monoclinic HfO2 [P21/c], Si on Hf's site next to interstitial H, charge -1, C1 symmetry, local vibrational mode: the 5th highest of 6, a bend or wag of H across its bond to Si | r2SCAN meta-GGA (remark: its lab check passed, but had no case like this) | vibrational frequency in the harmonic approximation: 909 cm^-1 | harmonic wavenumber for ²⁸Si → ³⁰Si isotopic substitution at the Si atom of the defect: 906 cm^-1 | harmonic vibrational frequency with ¹⁸O substituted for ¹⁶O at an O site 1.63 Å from the defect Si atom: 888 cm^-1
Mo3Al [Pm-3n], O trapped at a vacancy of Al, O next to 4 Mo | r2SCAN meta-GGA (remark: not checked against measurements) | Eb of interstitial O to the vacancy (no ZPE, Eb > 0 for attraction): 1.71 eV | binding energy Eb between the vacancy and the O interstitial (zero-point vibrations included, positive if binding is favourable): 1.74 eV